Simulation summary

[r2SCAN+rVV10] wurtzite BeTe (P63mc): volume = 22.4 Å^3/atom